Simulation summary

rev-vdW-DF2 predicts that adsorbed CH$_2$CCHCCH$_2$ on the Al/Cu-terminated (001) facet of the η2 phase of CuAl (lattice parameters a > c > b) has a closest C(ads)–Al(surf) contact of 2.00 Å and a maximum C-C bond length within the adsorbate of 1.44 Å. r2SCAN+rVV10 predicts that the ZrN(100) surface carrying 4.8 adsorbed oxygen atoms per nm², with no adsorbates beforehand (0.84 nm² cell) (remark: a rebuilt layer, which a real surface needn't reach) has a number of broken back bonds per cell of 12. RPBE//rev-vdW-DF2 predicts that Cl(ads) on RhAl(110) with Al/Rh termination and 4.9 I(ads) per nm² already present (1.01 nm² cell) (remark: the same calculation in rev-vdW-DF2 missed its lab check on clean surfaces) has a ΔE$_{ads}$ (negative for stable adsorption) of -2.35 eV and a shift in adsorption energy vs. the clean surface (positive if weaker) of 0.65 eV. r2SCAN on HSE06 geometries gives the hafnium-strontium pair (Hf$_\text{La}$–Sr$_\text{La}$) in A-type La$_2$O$_3$ (charge +1, spin 1/2, about C1 symmetry, nucleus: La with 7 O at 2.34 to 2.80 Å, 2.8 Å from the atom with the most spin) (remark: a lower, rearranged state exists; the isotropic part lacks core polarization) an isotropic HFCC for lanthanum-139 of -21.6 MHz and a lanthanum-139 axial hyperfine parameter b (with A∥ = a + 2b) of -1.30 MHz. DFT (r2SCAN) gives an In atom (bonded to 6 O; 3.90 Å from the defect) at an O vacancy holding two H (charge 0; as two H on metals; the missing O was bonded to 1 In, 2 Ga and 1 Zn; nearest metals Ga at 1.7 Å, Zn at 1.8 Å, In at 2.2 Å, Ga at 3.1 Å and In at 3.7 Å) in amorphous oxide with a metal composition of In:Ga:Zn = 2:1:1 (remark: not checked against measurements; a learned potential made the glass; with the core hole its sign may differ) an initial-state In 1s binding energy relative to the average for indium in the defect-free film of -0.07 eV and an In 1s binding energy shift in the initial-state approximation, relative to the same atom without the defect of -0.07 eV. HISS predicts that interstitial hydrogen near the interfaces of SiO$_2$ with the two polar faces of 4H-SiC (model 3) (4.7 Å into the 4H-SiC from interface 2, the C face, (000-1), of 4H-SiC against SiO2, bonded to 1 C at charge +1, bonded to 3 Si at charge -1) (remark: one site in one model; the same calculation in HSE06 missed its lab check) has a defect level (+1/-1) above E$_V$ of 4H-SiC of 2.17 eV. rev-vdW-DF2 predicts that the sublimation Al2(C17H32N3)2(OMe)2(Me)2(s) → Al2(C17H32N3)2(OMe)2(Me)2(g) (C17H32N3 has SMILES CCN(CC)C(=NC1CCCCC1)[N-]C1CCCCC1) (molecular crystal, space group C2/c, 2 formula units per primitive cell) (remark: this method missed its lab check on differences between like compounds) has a zero-point energy difference (gas − solid) of -0.9 kJ mol⁻¹. LAK ΔSCF on r2SCAN geometries gives an O atom (neighbours Ga at 1.86 Å (which has 4 O), In at 2.09 Å (5 O), In at 2.12 Å (6 O)) in amorphous oxide of In and Ga in the atomic ratio 1:1 (defect-free, quenched sample 8) (remark: not checked against measurements; a learned potential made the glass) an O 1s core-level binding energy shift relative to the O average in the defect-free film of 0.05 eV. DD-PBE0 on HSE06 geometries gives yttrium at the zirconium position in Hf1 O4 Zr1 in Pc (polar orthorhombic phase, Hf and Zr in alternate (001) planes, charge 0, spin 1/2, about C1 symmetry, nucleus: O with 2 Hf at 2.05 to 2.28 Å and 1 Zr at 2.18 Å, 2.39 Å from the atom with the most spin) (remark: a lower, rearranged state exists) an a$_{iso}$(¹⁷O) of -33.2 MHz, an anisotropic ¹⁷O hyperfine coupling constant b (A∥ = a + 2b) of -45.1 MHz, a ¹⁷O NQCC of -4.49 MHz and a Voronoi atomic spin population ρ of 0.277 electrons. HSE06 ΔSCF on r2SCAN+rVV10 geometries predicts that an N atom (bonded to 2 C and Hf) of intact adsorbed HfCp(NMe2)3 on bare Cu$_2$O(111) surface (coverage 0.81 per nm²) (remark: its lab check passed, but had no case like this; another termination may be more stable; the surface is metastable, as it has a lower form; partly dissociated, with a bond stretched by over 18%) has an E$_B$(N 1s) (adsorbate-free surface E$_{vac}$ = 0, calibrated to one experimental line) of 402.98 eV. DFT (PBEsol) gives the band of the antisymmetric C-H stretch of CH3 bonded to Al and Rh (2 modes per cell) at the reacting site after the step AlMe3 → AlMe2* + Me* on pristine Rh(111) (1.0 nm² cell) (remark: not checked against measurements; the product may have lower forms) an IR intensity per cell with the field normal to the surface of 0.6 km/mol. rev-vdW-DF2 gives CH$_3$CH on the (100) surface of iridium a net Bader charge of the adsorbate of -0.13 e, a ΔΦ upon adsorption (1 adsorbate per 1.19 nm²) of -0.39 eV and a top harmonic vibrational frequency of the adsorbed species of 2961 cm-1. hybrid DFT (HSE06) predicts that the silicon-oxygen pair (Si$_\text{C}$–O$_\text{i}$) in 4H-SiC in P6$_3$mc (on the quasi-cubic site of C, net spin 1 μB at charge +1 and 0 μB at charge 0) (remark: one charge is never the lowest (negative U); such values missed their lab check) has a spectral width of the emission at T = 0 K (e⁻ capture, initial q = +1) of 0.45 eV. transition-state theory on rev-vdW-DF2//r2SCAN+rVV10 gives the reaction N-H* + SiCl4 → N-SiCl3* + HCl (first ligand exchange) on TiN(111), with a full layer of NH in the places of the next N (0.93 nm² cell) (remark: r2SCAN+rVV10 missed its lab check on barriers; a higher saddle may lie on the way) a decadic logarithm of the rate per available site in 1/s, from the gas phase over the barrier, at 1 Torr and 100 °C of -8.7, a decadic logarithm of the rate per available site in 1/s, from the gas phase over the barrier, at 1 Torr and 200 °C of -6.7, a decadic logarithm of the rate per available site in 1/s, from the gas phase over the barrier, at 1 Torr and 300 °C of -5.3, a decadic logarithm of the rate per available site in 1/s, from the gas phase over the barrier, at 1 Torr and 400 °C of -4.3, a log10 of the rate constant in s⁻¹ from the adsorbed state at 100 °C of -1.9 and a log10 of the rate constant in s⁻¹ from the adsorbed state at 200 °C of 1.0. RPBE//rev-vdW-DF2 gives the reaction Ni(CH2CHCH2)(Cp)* → Ni(CH2CCH2)(Cp)* + H* on Si-terminated NiSi2(111) precovered with 5.2 CH2CHCH2 per nm² (1.15 nm² cell) (remark: the layer has a lower arrangement that the search missed; the surface itself rearranges; counts from the reactant's rearranged layer; the top may be too high, as its layer is in a higher form than the reactant's; the search may have missed a lower arrangement of the layer; it binds differently on the clean surface; the clean surface's value is doubtful) a coverage-induced shift of the transition-state energy from its clean-surface value, both relative to the gas phase of 3.37 eV. RPBE//r2SCAN+rVV10 predicts that the etch step (*N)SiF3 + PF3(g) → *N(PF2) + SiF4(g) (PF3 breaking the last Si-N back bond; once the site has reacted with 2 HF) on β-Si3N4(0001) with 6.0 NH2 and 6.0 NH per nm² (1.50 nm² cell) (remark: r2SCAN+rVV10 missed its lab check on barriers) has an E$_a$ (from the adsorbed state) of 2.30 eV, an E$_{TS}$ (relative to separated reactants) of 2.44 eV, an E$_a$,rev (from adsorbed products) of 1.94 eV and an overall activation barrier including desorption (largest uphill energy difference from any state to a later one) of 2.44 eV. LAK on r2SCAN geometries predicts that a Ga atom (bonded to 5 O at 1.88 to 2.00 Å) (the lower in coupling of 2 such) in amorphous Ga2O3 (defect-free, quenched sample 5) (remark: such values missed their lab check; a learned potential made the glass) has a ⁷¹Ga quadrupole coupling constant (C_Q) of 19.6 MHz. HSE06 on r2SCAN geometries predicts that an O atom (bonded to 1 In and 2 Ga; 3.16 Å from the defect) at an O vacancy (charge 0; the missing O was bonded to 1 In and 2 Ga; nearest metals In at 1.4 Å, Ga at 1.5 Å, Ga at 2.5 Å, In at 3.4 Å and Ga at 3.6 Å) in amorphous oxide of In and Ga in the atomic ratio 1:5 (remark: such values missed their lab check; a learned potential made the glass) has a ¹⁷O quadrupolar coupling constant C_Q of 6.18 MHz. LAK on r2SCAN geometries predicts that an O atom (bonded to 2 In and 2 Ga; 3.77 Å from the defect) at an O vacancy (charge 0; the missing O was bonded to 1 In and 2 Ga; nearest metals In at 1.5 Å, Ga at 1.9 Å, In at 3.2 Å, Ga at 3.2 Å and Ga at 3.4 Å) in amorphous In-Ga oxide (In:Ga = 2:1) (remark: such values missed their lab check; a learned potential made the glass; includes a lasting rearrangement of the glass) has a ¹⁷O quadrupolar coupling constant C_Q of -0.87 MHz. DD-PBE0 on HSE06 geometries gives the hafnium-vacancy pair (Hf$_\text{Al}$–V$_\text{O}$) in α-Al$_2$O$_3$ in R$\bar{3}$c (charge -1, spin 1, about C1 symmetry, nucleus: O with 4 Al at 1.82 to 2.07 Å, 3.05 Å from the atom with the most spin) (remark: the ground state is unsure) an a$_{iso}$(¹⁷O) of -39.2 MHz, an anisotropic ¹⁷O hyperfine coupling constant b (A∥ = a + 2b) of -3.59 MHz, a ¹⁷O NQCC of 2.58 MHz and a Voronoi atomic spin population ρ of 0.068 electrons. hybrid DFT (HSE06) predicts that the vacancy-hydrogen pair (V$_\text{Hf}$–H$_\text{i}$) in monoclinic HfO$_2$ (net spin 0 μB at charge -1 and 1 μB at charge -2, in a metastable form at charge -2) (remark: one charge is never the lowest (negative U); one vibration describes it poorly; such values missed their lab check) has an effective phonon energy at charge -1, -1/-2 configuration coordinate of 92 meV, a HR factor, q = -2, starting at the q = -1 geometry of 120 and an effective phonon energy at charge -2, -1/-2 configuration coordinate of 32 meV. DFT (r2SCAN) predicts that a regular (non-defect) N atom near the Si$_3$N$_4$-on-Si(001) interface (0.1 Å into the Si from interface 1, total charge +1, reaction: H in a bond of the channel → H on the interface's N) (remark: one path at one site in one model; the products have a lower arrangement; only H's modes are counted; not checked against measurements) has a zero-point vibrational energy (ZPVE) correction to the forward barrier height, with H of -0.079 eV, a forward-barrier shift from zero-point motion with deuterium of -0.056 eV, a ZPE(transition state) − ZPE(final state) for hydrogen of -0.190 eV, a zero-point energy correction to the reverse barrier for deuterium of -0.134 eV, a ZPE correction to ΔE$_{rxn}$ with ordinary hydrogen (protium) of 0.111 eV and a ZPE correction to ΔE$_{rxn}$ with D in place of H of 0.078 eV. HSE06 on r2SCAN geometries predicts that an O atom (bonded to 3 Ga; 2.71 Å from the defect) at an O vacancy holding two H (charge 0; as two H on metals; the missing O was bonded to 3 Ga; nearest metals Ga at 1.7 Å, Ga at 1.9 Å, Ga at 2.0 Å, Ga at 3.2 Å and Zn at 3.2 Å) in amorphous oxide of Ga and Zn in the atomic ratio 5:1 (remark: such values missed their lab check; a learned potential made the glass; includes a lasting rearrangement of the glass) has a ¹⁷O quadrupolar coupling constant C_Q of 5.79 MHz. harmonic transition-state theory on r2SCAN+rVV10//rev-vdW-DF2 predicts that Cl loss from CoCl$_2$* to give CoCl* and Cl* on the Si-terminated (111) facet of CoSi$_2$ already carrying 5.4 Co adatoms per nm² (1.12 nm² cell) (remark: the same calculation in rev-vdW-DF2 missed its lab check on clean surfaces' barriers) has a 200 °C forward rate constant, log10(k/s⁻¹) of 6.4, a 300 °C forward rate constant, log10(k/s⁻¹) of 7.5, a 400 °C forward rate constant, log10(k/s⁻¹) of 8.2 and a log10 of the reaction probability per incident gas molecule at 300 °C of 0.0. rev-vdW-DF2 predicts that AbC/AbC-stacked PtSSe over PtS$_2$ (S, Pt and Se planes from the bottom up) (sites lettered from the bottom, anions in capitals, strained to a common lattice) (remark: not checked against measurements) has a potential step ΔV (upper minus lower vacuum) of 677.4 mV, an interlayer C-mode frequency (rigid-layer approximation) of 31.7 cm-1 and an ω$_{LBM}$ (rigid layers) of 29.3 cm-1. rev-vdW-DF2 gives the reaction Ni(iPr-amd)2* → Ni(iPr-amd)* + iPr-amd* on Ni/Si-terminated NiSi(111) precovered with 1.3 N(CH3)2 per nm² (1.54 nm² cell, iPr-amd: N,N'-diisopropylacetamidinate) (remark: this method missed its lab check on clean surfaces' barriers; the layer rearranges into a higher form than its reference, and a lower one may exist; the surface itself rearranges; DFT didn't follow the whole path) a reaction barrier measured from the adsorbed reactant of 0.57 eV. harmonic transition-state theory on rev-vdW-DF2 gives the reaction Al(CH3)I2* → Al(CH3)I* + I* on Mo(110) (remark: this method missed its lab check on barriers; an adsorbate has partly split; a pose with a barely broken bond is lower) a log10 of the backward rate constant in site⁻¹ s⁻¹ at 300 °C and unit coverages of 9.1. PBE0-D3(BJ)/SMD//B3LYP-D4 with 12 explicit outer waters predicts that the reaction [NbO(C$_6$H$_5$O$_2$)(OH)$_2$(H$_2$O)] + C$_6$H$_6$O$_2$ ⇌ [Nb(C$_6$H$_4$O$_2$)(C$_6$H$_5$O$_2$)(OH)$_2$(H$_2$O)] + H$_2$O in aqueous solution (ligand, in any protonation state: catecholate) (remark: not checked against measurements, and ωB97M-V/SMD's mean absolute error on binding constants is 2.5 log units) has a log_10 K (25 °C) of 2.6. harmonic transition-state theory on RPBE//rev-vdW-DF2 gives the reaction NiCp(NO)* → Ni(Cp)* + NO* on Ni-terminated δ-Ni2Si(100) (axes b < a < c) precovered with 2.9 N(CH3)2 per nm² (1.05 nm² cell) (remark: the layer rearranges into a higher form than its reference, and a lower one may exist; an adsorbate's ring lies on the surface, and has nearly left its metal; the barrier may be too high, as the path starts above the reactants' lowest state; may be too fast, as any rise to the separated fragments isn't counted) a 200 °C forward rate constant, log10(k/s⁻¹) of 1.6, a 300 °C forward rate constant, log10(k/s⁻¹) of 3.6 and a 400 °C forward rate constant, log10(k/s⁻¹) of 5.0. r2SCAN+rVV10 gives one N2 molecule in MgAl$_2$O$_4$ in non-crystalline form (at one cell's bottleneck, in a ring of 5 Al, 1 Mg and 6 O atoms, centred 1.71 Å from the nearest atom of the undisturbed glass, closest contact N to O 2.21 Å, at the transition state) (remark: a learned potential made the glass; bonds of the glass change; the gas is partly an ion, which semilocal DFT favours; a lower path may be missing) an atoms-in-molecules (AIM) net molecular charge of -0.32 e, a separation of the bonded atoms in the molecule of 1.123 Å, a max. glass-atom displacement of 0.79 Å and an E$_{strain}$ (glass) of 2.09 eV. r2SCAN+rVV10//rev-vdW-DF2 predicts that the Si$_2$H$_6$* → SiH$_3$SiH$_2$* + H* step on PtSi(011) with Si termination, axes b < a < c, and 6.3 Cl per nm² preadsorbed (1.58 nm² cell) (remark: the same calculation in rev-vdW-DF2 missed its lab check on clean surfaces' barriers; the surface itself rearranges) has a reverse barrier referenced to the products adsorbed separately of 0.46 eV. PBEsol ΔSCF on r2SCAN+rVV10 geometries gives a C atom (in a molecule with no bond to the surface; bonded to N and 3 C) of intact adsorbed tBuNHNH2 on (101) face of alpha-cristobalite SiO$_2$ carrying 4.9 hydroxyls per square nanometre as single silanols (coverage 0.61 per nm²) (remark: not checked against measurements) a core-level C 1s binding-energy shift (relative to C bonded to N and 3 C in gaseous tBuNHNH2) of 0.80 eV.